GaBr3Cl6 (No. 148)
functional: r2SCAN
principal component of the electric field gradient at the chlorine nucleus: -21.16 10²¹ V/m²
ηQ(Cl): 0.95
³⁵Cl NQR frequency: 23.82 MHz
CQ(³⁵Cl): 41.79 MHz

CeCl2F6 (No. 2)
functional: r2SCAN+rVV10
principal component of the electric field gradient at the chlorine nucleus: 76.45 10²¹ V/m²
ηQ(Cl): 0.01
³⁵Cl NQR frequency: 75.51 MHz
CQ(³⁵Cl): 151.02 MHz